DFT results

LaAlH6 (Fm-3m, #225) was studied in hybrid DFT (HSE06), where its lowest optical phonon at the zone centre (negative if imaginary) equals -248.9 cm⁻¹.
Within hybrid DFT (HSE06), Ag6TeS6 (R-3m, #166) is found to have a volume of 21.4 Å³ per atom.
Sr3SeTe2 (P-3m1, #164) was studied in DFT (r2SCAN), where its elastic Debye temperature equals 230.1 K.
Within HSE06+D3(BJ), ordered Hf0.5Zr0.5SeTe (C2/m, #12) (biaxial ε∥ = -1.6%, (100) plane) is found to have a volume of 25.6 Å³ per atom.